{"formula": "ScRhPtSn", "sg": "I4̄m2, tetragonal", "case": "substitutional cobalt impurity at the rhodium site (CoRh), 1 of 8 replaced", "xc": "r²SCAN+rVV10", "substitution energy E_sub [eV]": 1.12}